First-principles data

Calculations on the complex formed by a Ba dopant on a Hf site and the H interstitial in m-hafnium(IV) oxide (N↑ − N↓ equivalent to 0 μB at q = +1 and 1 μB at q = 0) with DD-r2SCAN + one-dimensional multiphonon theory with HSE06 coupling (remark: one charge is never the lowest (negative U); the host also self-traps holes; from an extrapolated curve; such values missed their lab check badly, and real capture can be far faster) yield a hole-capture cross section of the 0 charge state at 300 K, direct multiphonon process of 4.4e-17 cm².
Calculations on the surface reaction Al(N(CH₃)₂)3* -> Al(N(CH₃)₂)2* + N(CH₃)₂* on Al₃Sc(111) terminated by both Al and Sc, precovered with 7.9 Br per nm² (cell cross-section 2.03 nm^2) with harmonic transition-state theory on optB88-vdW//rev-vdW-DF2 (remark: the same calculation in rev-vdW-DF2 missed its lab check on clean surfaces' barriers; the surface itself rearranges; the layer rearranges into a higher form than its reference, and a lower one may exist; only an estimate, as no saddle converged; may be too fast, as any rise to the separated fragments isn't counted) yield a 200 °C forward rate constant, log10(k/s⁻¹) of -10.9, a 300 °C forward rate constant, log10(k/s⁻¹) of -7.1, a 400 °C forward rate constant, log10(k/s⁻¹) of -4.4 and a log10(reaction probability per collision from the gas) at 300 °C, site blocking by the layer ignored of -16.0.
With PBEsol (partly with r2SCAN force constants) + T-matrix and Boltzmann transport, we obtain for the Zn interstitial in 4H-carborundum (4H phase, neutral defect, orientational average) (remark: the same calculation in r2SCAN missed its lab check; from a small supercell, whose images affect the defect strongly) a lattice contribution to the thermal conductivity at 300 K with 1 × 10¹⁷ defects per cm³ of 422 W m⁻¹ K⁻¹, a κ_ph (T = 300 K, n_def = 1 × 10¹⁸ cm⁻³) of 401 W m⁻¹ K⁻¹, a lattice thermal conductivity (LTC) with 1 × 10^19 defects/cm^3 at T = 300 K of 307 W m⁻¹ K⁻¹ and a κ_ph (T = 300 K, N_def = 1 × 10²⁰ cm⁻³) of 146 W m⁻¹ K⁻¹.
With DD-RSH-CAM, we obtain for interstitial Au in GeAsSe [Pnna] a shortest Au–As bond length, q = +1 of 2.49 angstrom and a shortest Au–Se bond length, q = -1 of 2.42 angstrom.
With HSE06 ΔSCF on r2SCAN+rVV10 geometries, we obtain for an F atom (bonded to C; one of 3 alike) of intact adsorbed CF3COOH on ZrO₂(-111) (monoclinic, hydroxylated, bridging OH at 4.5 nm⁻²) (0.75 nm⁻² coverage) (remark: its lab check passed, but had no case like this; at best metastable, as a reacted form is lower; a bond of the surface opens) a F 1s binding energy (referenced to the vacuum level of the adsorbate-free surface, calibrated to one measured line) of 692.68 eV.
Calculations on a single Al adatom on Ir(100) with transition-state theory on PBEsol with r2SCAN+rVV10's prefactor (remark: the same calculation in r2SCAN+rVV10 missed its lab check on barriers) yield a hopping rate per path in the easiest direction at 25 °C of 5.8e-07 s⁻¹, a hopping rate per path in the easiest direction at 100 °C of 0.0041 s⁻¹, a hopping rate per path in the easiest direction at 250 °C of 100 s⁻¹ and a hopping rate per path in the easiest direction at 400 °C of 28000 s⁻¹.
Calculations on a Ta substitutional in germanium (Ge) (at the measured lattice, charge -1, spin 1, about Td symmetry, nucleus: Ge with 4 Ge at 2.44 to 2.45 Å, 6.19 Å from the atom with the most spin, mean of 12 alike) with PBEsol on HSE06 geometries yield a spin density integrated over the atom's Voronoi cell of 0.006 electrons.
With HSE, we obtain for an O vacancy near the interface of nitrided SiO2 on Si(001) (4.0 Å into the amorphous SiO2 from interface 1, at a site bonded to 2 Si) (remark: one site in one model; one charge is only metastable; this method missed its lab check) an E(+2/0) − E_V, with E_V of Si of -0.74 eV, a trap depth below the Si conduction band, +2/0 transition of 1.87 eV, a trap energy E_T − E_V for the +2/0 transition, with respect to the a-SiO₂ valence band of 3.05 eV, a depth of the (+2/0) defect level below the conduction band edge of amorphous SiO₂ of 4.42 eV, an E(+1/0) − E_V, with E_V of Si of -1.69 eV and a trap depth below the Si conduction band, +1/0 transition of 2.82 eV.
With rev-vdW-DF2//r2SCAN+rVV10, we obtain for the etch step (*O)2SiF2 + Cl(g) → (*O)SiClF2 + *O• (Cl• breaking the Si-O back bond, from the Si side) on low-temperature quartz SiO₂(0001) with 9.7 F per nm² (1.44 nm^2 surface supercell) (remark: r2SCAN+rVV10 missed its lab check on barriers; semilocal DFT tends to lower or remove radicals' barriers) an E_a from the adsorbed state of 1.24 eV, a reverse barrier of 0.04 eV and an overall activation barrier (maximum energy increase from any state to a subsequent one) of 1.24 eV.
Calculations on a Ga atom (neighbours O at 1.83, 1.88, 1.89 and 1.89 Å; H at 2.19 Å; nearest metal Ga at 2.82 Å; 2.07 Å from the defect) at an O vacancy holding one H (charge 0; as H on metal; the missing O was bonded to 3 Ga; nearest metals Ga at 1.9 Å, Ga at 2.1 Å, Ga at 2.1 Å, Ga at 3.1 Å and Ga at 3.6 Å) in Ga₂O₃ with an amorphous structure with r²SCAN (remark: not checked against measurements; a learned potential made the glass; this method's Ga and In couplings were 30 to 70% too small in two measured radicals; the isotropic part lacks core polarization; this form is never the stable one in HSE06) yield a ⁶⁹Ga isotropic HFC constant of 293 MHz, a gallium-69 principal hyperfine value of least magnitude of 288 MHz, a principal ⁶⁹Ga hyperfine coupling constant of intermediate magnitude of 288 MHz and a principal value of A(⁶⁹Ga) with the largest magnitude of 303 MHz.
With r²SCAN, we obtain for an O atom (bonded to 1 In and 2 Ga; 2.61 Å from the defect) at interstitial H (charge +1; as a hydroxyl; nearest metals In at 2.4 Å, Zn at 2.6 Å, In at 2.6 Å, In at 2.9 Å and Ga at 3.0 Å) in amorphous In-Ga-Zn oxide (In:Ga:Zn = 3:1:1) (remark: such values missed their lab check; a learned potential made the glass) a ¹⁷O quadrupolar coupling constant C_Q of 4.97 MHz and an asymmetry parameter η of the electric field gradient tensor of 0.40.
With transition-state theory on r2SCAN+rVV10, we obtain for the reaction Si-Si + NH3 → Si-NH2 + H-Si of one molecule with one Si-Si bond in amorphous silicon nitride with excess silicon and 13 at.% incorporated H (SiN:H, simulated as Si₅₂N₅₆H₁₆) (single Si–Si bond (2.43 Å) chosen for a low TS energy, attacked Si with 3 N and 1 Si neighbours, leaving Si with 1 H, 2 N and 1 Si neighbours at angles of 106°, 110° and 117° to the bond) (remark: not checked against measurements; the glass is a bond-switching model; other bonds change too; the highest of 2 saddles; leaves out any barrier to the bond's final parting; a higher saddle may lie on the way; no tunnelling or back reaction) a log₁₀(k_0/s⁻¹) at 25 °C, with the zero-point term absorbed into the prefactor k_0 of 14.6, a lg k at 400 °C (rate constant k in s⁻¹, reactant molecule already beside the bond) of 1.7, a log₁₀ k_eff (effective rate per bond in s⁻¹, equilibrium with 1 bar gas, 400 °C) of -3.5, a log₁₀(k_0/s⁻¹) at 400 °C, with the zero-point term absorbed into the prefactor k_0 of 13.3, a lg k at 900 °C (rate constant k in s⁻¹, reactant molecule already beside the bond) of 6.3 and a log₁₀ k_eff (effective rate per bond in s⁻¹, equilibrium with 1 bar gas, 900 °C) of 0.3.
With DD-PBE0 on r2SCAN+rVV10 geometries, we obtain for 16-formula-unit rock-salt MgO supercell with 1 Sc_Mg and 1 N_O (minimum-energy configuration among those examined, no residual stress, sp. gr. I4mm) (remark: not checked against measurements) a computed VBM–CBM gap of 6.80 eV.
Calculations on an O atom (bonded to 4 In; 3.67 Å from the defect) at interstitial H (charge -1; as a hydroxyl; nearest metals Ga at 2.3 Å, Zn at 2.6 Å, In at 2.7 Å, Ga at 2.7 Å and Ga at 3.0 Å) in amorphous In-Ga-Zn-O (In:Ga:Zn = 3:2:1) with LAK on r2SCAN geometries (remark: such values missed their lab check; a learned potential made the glass; it may ionize in a larger cell; metals trap two of the electrons, and in HSE06 such forms are almost never as stable as charge +1) yield a ¹⁷O quadrupolar coupling constant C_Q of 3.04 MHz.
Calculations on a F dopant on an O site in zircon (ZrSiO₄) (N↑ − N↓ equivalent to 0 μB at q = +1 and 1 μB at q = 0) with r²SCAN (remark: one charge is never the lowest (negative U)) yield a generalized coordinate change ΔQ, charge states +1/0 of 1.38 amu^½ Å and a maximum ionic displacement between the +1 and 0 charge states of 0.17 angstrom.
With transition-state theory on r2SCAN+rVV10 with PBEsol's prefactor, we obtain for a single Zn adatom at a B step (with a triangular microfacet) of Hf(0001) (remark: this method missed its lab check on barriers; the slab's magnetism may be an artefact; the prefactor is assumed, and may be tenfold off) an exchange rate per path for step descent at 25 °C of 14 s⁻¹, an exchange rate per path for step descent at 100 °C of 2600 s⁻¹, an exchange rate per path for step descent at 250 °C of 950000 s⁻¹ and an exchange rate per path for step descent at 400 °C of 2.5e+07 s⁻¹.